{"formula": "cubic Rb₃SbSe₃", "sg": "P2₁3", "xc": "r²SCAN+rVV10", "shear modulus [GPa]": 7.7, "Young's modulus [GPa]": 19.7, "Poisson ratio": 0.28, "density [g/cm³]": 3.97, "hydrostatic bulk modulus [GPa]": 14.7, "universal anisotropy index": 0.03}
{"formula": "rhombohedral Zr₂(PO₄)₃", "sg": "R3̄c", "xc": "r²SCAN", "shear modulus [GPa]": 33.6, "Young's modulus [GPa]": 89.4, "Poisson ratio": 0.33, "density [g/cm³]": 2.92, "hydrostatic bulk modulus [GPa]": 73.4, "universal anisotropy index": 1.8}
{"formula": "monoclinic Cu₂B₂Se₃S", "sg": "C2", "xc": "r²SCAN", "shear modulus [GPa]": 56.8, "Young's modulus [GPa]": 144, "Poisson ratio": 0.27, "density [g/cm³]": 5.37, "hydrostatic bulk modulus [GPa]": 103, "universal anisotropy index": 0.57}
{"formula": "tetragonal Mn₆FeSnN₂", "sg": "P4/mmm", "xc": "r²SCAN", "shear modulus [GPa]": 74.4, "Young's modulus [GPa]": 186, "Poisson ratio": 0.25, "density [g/cm³]": 6.86, "hydrostatic bulk modulus [GPa]": 125, "universal anisotropy index": 0.02}
{"formula": "Ba2Cu3O4Br2", "sg": "I4/mmm", "xc": "r²SCAN", "shear modulus [GPa]": 24.8, "Young's modulus [GPa]": 64.9, "Poisson ratio": 0.31, "density [g/cm³]": 5.03, "hydrostatic bulk modulus [GPa]": 41.2, "universal anisotropy index": 2.5}
{"formula": "orthorhombic Y₂ReB₆", "sg": "Pbam", "xc": "r²SCAN", "shear modulus [GPa]": 192, "Young's modulus [GPa]": 443, "Poisson ratio": 0.15, "density [g/cm³]": 7.30, "hydrostatic bulk modulus [GPa]": 212, "universal anisotropy index": 0.04}
{"formula": "In2F3", "sg": "C2/m", "xc": "r²SCAN", "shear modulus [GPa]": 17.8, "Young's modulus [GPa]": 46.1, "Poisson ratio": 0.29, "density [g/cm³]": 5.29, "hydrostatic bulk modulus [GPa]": 35.0, "universal anisotropy index": 0.77}
{"formula": "La3Pd4Ge2Si2", "sg": "Immm", "xc": "r²SCAN", "shear modulus [GPa]": 34.2, "Young's modulus [GPa]": 92.6, "Poisson ratio": 0.35, "density [g/cm³]": 7.49, "hydrostatic bulk modulus [GPa]": 103, "universal anisotropy index": 0.13}
{"formula": "tetragonal NbFeRu₂", "sg": "P4/mmm", "xc": "r²SCAN", "shear modulus [GPa]": 105, "Young's modulus [GPa]": 274, "Poisson ratio": 0.30, "density [g/cm³]": 9.98, "hydrostatic bulk modulus [GPa]": 233, "universal anisotropy index": 0.09}
{"formula": "Dy3InS6", "sg": "Pnnm", "xc": "r²SCAN", "shear modulus [GPa]": 42.4, "Young's modulus [GPa]": 110, "Poisson ratio": 0.29, "density [g/cm³]": 6.21, "hydrostatic bulk modulus [GPa]": 87.5, "universal anisotropy index": 0.12}
{"formula": "rhombohedral Y₃CrO₆", "sg": "R3̄", "xc": "r²SCAN+U", "shear modulus [GPa]": 67.0, "Young's modulus [GPa]": 176, "Poisson ratio": 0.32, "density [g/cm³]": 5.12, "hydrostatic bulk modulus [GPa]": 159, "universal anisotropy index": 0.42}
{"formula": "triclinic Mn(N₂H₅)₂(SO₄)₂", "sg": "P1̄", "xc": "r²SCAN+U+rVV10", "shear modulus [GPa]": 19.3, "Young's modulus [GPa]": 50.3, "Poisson ratio": 0.30, "density [g/cm³]": 2.39, "hydrostatic bulk modulus [GPa]": 40.2, "universal anisotropy index": 1.7}
{"formula": "orthorhombic MoMnCo", "sg": "Imma", "xc": "r²SCAN", "shear modulus [GPa]": 147, "Young's modulus [GPa]": 359, "Poisson ratio": 0.22, "density [g/cm³]": 9.26, "hydrostatic bulk modulus [GPa]": 217, "universal anisotropy index": 0.07}
{"formula": "tetragonal MnPt₉Al₂", "sg": "P4/mmm", "xc": "r²SCAN", "shear modulus [GPa]": 90.3, "Young's modulus [GPa]": 241, "Poisson ratio": 0.33, "density [g/cm³]": 17.4, "hydrostatic bulk modulus [GPa]": 240, "universal anisotropy index": 0.37}
{"formula": "bastnaesite Ce(CO₃)F", "xc": "r²SCAN+U", "shear modulus [GPa]": 47.8, "Young's modulus [GPa]": 125, "Poisson ratio": 0.31, "density [g/cm³]": 5.09, "hydrostatic bulk modulus [GPa]": 110, "universal anisotropy index": 0.70, "experiment": "density = 5.12 g/cm³ (bastnaesite, natural mineral, Ce partly replaced by other rare earths)"}
{"formula": "rhombohedral Eu₂Mo₂O₇", "sg": "R3̄m", "xc": "r²SCAN+U", "shear modulus [GPa]": 87.9, "Young's modulus [GPa]": 227, "Poisson ratio": 0.29, "density [g/cm³]": 7.11, "hydrostatic bulk modulus [GPa]": 180, "universal anisotropy index": 0.05}
{"formula": "hexagonal Li₃Sr₂C₆O₆N₆F", "sg": "P6₃/m", "xc": "r²SCAN", "shear modulus [GPa]": 32.0, "Young's modulus [GPa]": 83.5, "Poisson ratio": 0.30, "density [g/cm³]": 3.14, "hydrostatic bulk modulus [GPa]": 68.7, "universal anisotropy index": 3.0}
{"formula": "rhombohedral NiPt₃O₈", "sg": "R3̄m", "xc": "r²SCAN+rVV10", "shear modulus [GPa]": 50.8, "Young's modulus [GPa]": 128, "Poisson ratio": 0.26, "density [g/cm³]": 9.43, "hydrostatic bulk modulus [GPa]": 55.2, "universal anisotropy index": 9.1}
{"formula": "Cu3SnS4", "sg": "P-43m", "xc": "r²SCAN", "shear modulus [GPa]": 29.4, "Young's modulus [GPa]": 78.8, "Poisson ratio": 0.34, "density [g/cm³]": 4.73, "hydrostatic bulk modulus [GPa]": 80.9, "universal anisotropy index": 0.99, "experiment": "Cu3SnS4 (kuramite, I-42m): density = 4.56 g/cm³ (calculated from cell, X-ray)"}
{"formula": "C24H16HgMn2N4S6Sb2", "sg": "P-1", "xc": "r²SCAN+rVV10", "shear modulus [GPa]": 7.3, "Young's modulus [GPa]": 19.0, "Poisson ratio": 0.30, "density [g/cm³]": 2.67, "hydrostatic bulk modulus [GPa]": 14.8, "universal anisotropy index": 3.7}
{"formula": "cubic TbAu₂In", "sg": "Fm3̄m", "xc": "r²SCAN", "shear modulus [GPa]": 23.7, "Young's modulus [GPa]": 66.1, "Poisson ratio": 0.39, "density [g/cm³]": 13.2, "hydrostatic bulk modulus [GPa]": 103, "universal anisotropy index": 1.0}
{"formula": "orthorhombic YHf₂N₃", "sg": "Immm", "xc": "r²SCAN", "shear modulus [GPa]": 168, "Young's modulus [GPa]": 410, "Poisson ratio": 0.22, "density [g/cm³]": 10.9, "hydrostatic bulk modulus [GPa]": 241, "universal anisotropy index": 0.12}
{"formula": "monoclinic AuIn₅Te₈", "sg": "C2", "xc": "r²SCAN+rVV10", "shear modulus [GPa]": 15.0, "Young's modulus [GPa]": 38.5, "Poisson ratio": 0.28, "density [g/cm³]": 6.13, "hydrostatic bulk modulus [GPa]": 29.9, "universal anisotropy index": 0.93}
{"formula": "tetragonal YSc₂Mg₅", "sg": "I4/mmm", "xc": "r²SCAN", "shear modulus [GPa]": 30.1, "Young's modulus [GPa]": 74.2, "Poisson ratio": 0.23, "density [g/cm³]": 2.60, "hydrostatic bulk modulus [GPa]": 46.2, "universal anisotropy index": 2.3}